Simulation summary

[PBEsol] Sc5TiIn6 (space group Immm, #71), (001) slab, d_slab = 6.6 Å: magnetization M = 0.2 μ_B/atom
[r2SCAN+D3(BJ)] ClLuO4Sb2 (space group P4/mmm, no. 123), neutral Sb antisite on the Lu site, 32-atom cell: calculated maximum gap around the Fermi energy = 1.110 eV, calculated energy gap between occupied and unoccupied states = 1.110 eV
[HSE06] bridgmanite (MgSiO3), Pb_Mg defect, 1/8 substitution: calculated maximum gap around the Fermi energy = 5.053 eV, calculated energy gap between occupied and unoccupied states = 5.053 eV [expt.: undoped MgSiO3 (enstatite, Pbca): band gap = 8.8 eV (300 K, normal-incidence specular reflectance)]
[LDA] ZrTiB4 (space group P6/mmm), (11-20) surface, 9.3 Å film: calculated band gap = 0.0 eV
[r2SCAN] Al6As5N (space group P31m, #157): mass per unit volume = 3.786 g/cm³, average nearest-neighbor distance ⟨dNN⟩ = 2.223 Å, unit-cell edge length a = 6.658 Å, lattice constant c = 6.289 Å, average distance between N and its 4 nearest neighbours = 1.959 Å, average distance between As and its 4 nearest neighbours = 2.452 Å
[PBEsol] Mg2PtGaO6 (space group R3, #146), Ge_Ga defect, 1/4 substitution: substitution energy = -0.6 eV
[HSE06] Sc6Se5S (space group C2/m), neutral Sc vacancy (site 2 of 2), 36-atom cell, from the pure elements (remark: doubtful: it includes the strain energy of another functional's geometry): formation enthalpy = 1.2 eV
[r2SCAN] Pb3O4 (space group Pbam), Ni substituting for Pb (site 1 of 2), 1 in 12: substitution energy = 1.4 eV
[r2SCAN] RbCuC2 (space group P42/mmc), neutral C vacancy, 32-atom cell: average nearest-neighbor outward relaxation at the defect site = -0.603 Å, largest displacement of a host atom = 0.603 Å
[LDA] Ge6Si5C (space group Pm, #6), Bi_Ge defect (site 2 of 6), 1/12 substitution: near-Fermi-level density of states (DOS, window half-width ≈ 0.4 eV) = 0.144 states/eV per atom
[LDA] MgCd4O5, (001) film, about 9 Å thick, with Zn for the outermost Cd: ionization potential = 6.0 eV
[r2SCAN] YScRu3Ni (space group R3m): volume per atom = 16 A^3/atom